Computed values

| Compound | Symmetry | Case | Method | Remark | Result |
|---|---|---|---|---|---|
| 180° domain wall parallel to (21-30) in AlN (wurtzite, P6_3mc) | - | at +3% biaxial strain transverse to the polar axis, IDB* domain wall, kink-to-kink distance 2½ cells, step carried by the kinks already present | DFT-PBEsol | not checked against measurements | γ_DW 242.7 mJ/m²; ΔE‡ for a one-step displacement of the whole domain wall, per wall area 128.9 mJ/m²; domain-to-domain polarization change, ΔP 237.9 μC/cm2 |
| Si(100)-p(2×2) + 6.8 H/nm², adsorbed on the bare buckled-dimer surface | - | reaction 1/2 H2(g) → H(surface), periodic surface cell, 1.18 nm² in area | RPBE//r2SCAN+rVV10 | r2SCAN+rVV10 missed its lab check on metals | average reaction energy from zero to this coverage -0.88 eV; mean energy of reaction for raising the coverage from 5.1 per nm² to this value -0.92 eV |
| reaction SOF(g) + e⁻ → SF⁺(g) + O(g) + 2e⁻ | - | - | CCSD(T)//ωB97X-D3(BJ) | not checked against measurements | reaction threshold energy from thermochemistry at 0 K 15.41 eV |
| wurtzite AlN with Ca on 8.33% of the cation sites and Ge on 8.33% of the cation sites | - | stress-free, one quasi-random Al40Ca4Ge4N48 cell, single domain | hybrid DFT (HSE06) | not checked against measurements | e33 1.44 C/m²; e31 -0.54 C/m²; e15 -0.37 C/m²; piezoelectric stress constant e31,f of a clamped thin film -1.02 C/m² |
| second intermediate in the aqueous cleavage of the Si-N bond of Si(NHSiH3)F2-NHSiH3 (a cluster model of silicon nitride) by HF with H3O⁺ | - | 3 further explicit waters, etchant at 1 mol/L, its parts already together, associative path; at this point: adduct | ωB97M-V/SMD//B3LYP-D4 | - | Wiberg index of the scissile Si–N bond to the leaving group 0.53; net atomic charge of the silicon centre from intrinsic atomic orbitals 1.94 e; IAO partial charge of the leaving nitrogen atom -0.96 e |
| amorphous indium-gallium oxide (1:5 In:Ga) | - | Ga atom (bonded to 5 O and 1 H; to 6 O without the defect; 1.98 Å from the defect) at an O vacancy holding one H (charge -1; as H on metal; the missing O was bonded to 3 Ga; nearest metals Ga at 1.9 Å, Ga at 2.0 Å, Ga at 2.6 Å, Ga at 3.2 Å and Ga at 3.4 Å) | DFT (r2SCAN) | not checked against measurements; a learned potential made the glass; metals trap two of the electrons, and in HSE06 such forms are almost never as stable as charge +1; without the cell's charged background, about 0.2 eV higher per unit of positive charge; with the core hole its sign may differ | initial-state ΔBE(Ga 1s) vs. the Ga mean in the defect-free film -0.50 eV; Ga 1s binding energy shift in the initial-state approximation, relative to the same atom without the defect -0.10 eV |
| scission of a ring bond in cyclo[CCH(O)CH2CH2CCHCH2CH]*, yielding CCHCH2CHCCH2CH2CHO*, on Ru(0001) | - | - | optB88-vdW//rev-vdW-DF2 | the same calculation in rev-vdW-DF2 missed its lab check | transition-state energy relative to the adsorbed reactant 0.48 eV |
| (31-44) twin in hcp Hf | - | - | RPBE | not checked against measurements; may depend on the cell's size | ideal work of separation 2.65 J m-2 |
| the aqueous equilibrium [NbO(OH)3(H2O)2] + NO3⁻ + H⁺ ⇌ [NbO(NO3)(OH)2(H2O)2] + H2O | - | ligand, in any protonation state: nitrate | r2SCAN-D4/SMD//B3LYP-D4 with no outer waters and a literature proton hydration energy | not checked against measurements, and ωB97M-V/SMD's mean absolute error on binding constants is 8.1 log units | log K value for the reaction at 25 °C 1.5 |
| the gas-phase reaction Ir(iPr-amd)(cod) → Ir(iPr-amd) + cod | - | cod: 1,5-cyclooctadiene, iPr-amd: N,N'-diisopropylacetamidinato | ωB97M(2)//PBE0-D3(BJ) | not checked against measurements | bond dissociation enthalpy, ΔH_298 500.8 kJ mol⁻¹ |
| the aqueous cleavage of the Si-Si bond of Si(OH)3-SiH3 (a cluster model of silicon) by HF | - | 2 further explicit waters, etchant at 1 mol/L, associative path | ωB97M-V/C-PCM//B3LYP-D4 | this method missed its lab check; the change with temperature is unreliable | log₁₀(k_TST/s⁻¹) per bond (80 °C, [etchant] = 1 M) -2.9 |
| wurtzite Al0.83Sc0.17N containing 16.7 at.% lutetium relative to total cations | - | stress-free, Al32Sc8Lu8N48 SQS supercell, one configuration | r2SCAN+rVV10 | - | basal-plane static dielectric constant at fixed strain 9.43; ε_33^S (static) 12.37 |
| clean TiN(100) | - | full inhibitor layer of hexanethiol (bound by HexSH → C6H13S* + ½ H2), 1.78 nm² surface unit cell, packing density 5.6 molecules/nm² | optB88-vdW//r2SCAN+rVV10 | r2SCAN+rVV10 missed its lab check on layers' densities and losses | average ΔE of reaction per molecule -1.77 eV; reaction energy of putting back the most weakly held molecule -1.83 eV |
| ordered Hf0.5Zr0.5O2 | Pc | complex of a vacancy on the oxygen sublattice and a vacancy on the zirconium sublattice, polar orthorhombic phase, Hf and Zr in alternate (001) planes, charge -1, spin 1/2, on the O site with 1 Hf and 2 Zr at a mean 2.11 Å, about C1 symmetry, nucleus: O with 2 Hf at 2.04 to 2.14 Å and 1 Zr at 2.07 Å, 2.73 Å from the atom with the most spin | hybrid DFT (HSE06) | this charge is never the stable one | isotropic hyperfine parameter a for ¹⁷O -3.70 MHz; anisotropic ¹⁷O hyperfine coupling constant b (A∥ = a + 2b) -2.77 MHz; ¹⁷O quadrupolar coupling constant C_Q 2.15 MHz; asymmetry of the EFG tensor 0.46; Voronoi spin population of the atom 0.014 electrons; s-orbital spin population in the atom's PAW sphere 0.001 electrons |
| Si–O bond cleavage by H3PO4 in the low-k organosilicate cluster model Si(CH3)(OH)2-OSiH3 in aqueous solution | - | 3 extra explicit H2O, [etchant] = 1 M, associative alternative to the lowest pathway found | DLPNO-CCSD(T)/CBS//B3LYP-D4 plus ωB97M-V/SMD solvation | this method missed its lab check; a structure keeps a stray imaginary mode | maximum Gibbs energy rise from the reactants or any minimum to a later transition state at 25 °C 100.8 kJ mol⁻¹ |
| ZnO in the wurtzite structure | - | (0001) layer under equibiaxial strain of -3%, domain-wall-free polarity inversion through the h-BN-like layered structure | r2SCAN+rVV10 | - | transition-state volume per cation 21.52 Å³; transition-state c/a ratio 1.623; computed bandgap (at the transition state) 1.4 eV |
| CoSi | P2_13 | off-center substitutional O at the Co site | RPBE + defect scattering theory | not checked against measurements; only the initial slope, as a whole at.% may add far less; may not be converged with the cell's size; it's magnetic in only some functionals | residual resistivity per atomic percent in the dilute limit 1070 μΩ cm per at.% |
| the reaction CHC* → CH* + C* on Cu(111) | - | - | rev-vdW-DF2 | not checked against measurements | reaction energy with each species adsorbed separately 2.44 eV |
| gas-phase dissociative ionization e⁻ + WO(NMe2) → W(NMe2) + O⁺ + 2 e⁻ | - | - | r2SCAN-D4//ωB97X-D3(BJ) | not checked against measurements | reaction threshold energy from thermochemistry at 0 K 21.48 eV |
| gaseous Nb(O)Me2 | - | name: dimethyloxoniobium | ωB97X-D3(BJ) | - | Nb–O interatomic distance 1.684 Å; Nb(center)–C(ligand) distance 2.153 Å; angle C-Nb-C 116 degrees; C–Nb–O angle 110 degrees |
| gas-phase reaction Ga(EtCp)3 → Ga(EtCp)2 + EtCp | - | - | PBE0-D3(BJ) | not checked against measurements | bond dissociation enthalpy, ΔH_298 249.1 kJ mol⁻¹; ΔS of reaction at T = 298 K and p = 1 bar 224 J/(mol K) |
| Mo–Tc pair (neutral atoms, isolated) | - | lowest-lying state found, classical elastic scattering, repulsive part of the interaction, vs. relative kinetic energy | scalar-relativistic MP2 | not checked against measurements; less sure, as one determinant describes the pair poorly; far from CCSD(T), as second order isn't enough | transport cross section at 100 eV 4.32 Å²; transport cross section at 300 eV 2.96 Å²; transport cross section at 1000 eV 1.75 Å²; transport cross section at 3000 eV 0.931 Å² |
| reaction OH* → H* + O* on Mo/N-terminated β-Mo2N(001) | - | - | r2SCAN+rVV10//rev-vdW-DF2 | the same calculation in rev-vdW-DF2 missed its lab check | transition-state energy relative to the adsorbed reactant 0.88 eV |
| bare β-Si3N4(0001) | - | C atom (in C3H9Si; bonded to 3 H and Si; C-Si 1.87 Å) of the adsorbed product of the step SiMe3(NMe2) → SiMe3* + NMe2*, coverage 0.67 per nm² | PBEsol ΔSCF on r2SCAN+rVV10 geometries | not checked against measurements; the surface is metastable, as it has a lower form; the product may have lower forms | ΔBE(C 1s) vs. C bonded to 3 H and 1 Si in Me3SiNMe2(g) 0.05 eV |